First-principles data

When NaBrF (No. 139) is calculated with PBE0, the computed band-gap energy is 2.73 eV.
We ran SCAN on In2GaAs3 (P3m1) (P3m1 order with 17% unlike pairs) and found that its computed band-gap energy is 0.00 eV.
When W2Se3S (No. 8) is calculated with rev-vdW-DF2, the computed band-gap energy is 0.98 eV.
We ran HSE06@PBE on BaPbSn2O6 (No. 38) (+2% equibiaxial strain in (001)) and found that its computed band-gap energy is 1.85 eV.